First-principles data

When a Mn_i center in Si (elemental silicon) (charge +2, spin 5/2, about Td symmetry, nucleus: Si with 4 Si at 2.35 to 2.36 Å, 5.96 Å from the atom with the most spin, mean of 12 alike) is calculated with HSE (remark: the isotropic part lacks core polarization), the ²⁹Si Fermi contact term is -0.39 MHz and the b(²⁹Si) (A∥ = a + 2b) is -0.17 MHz.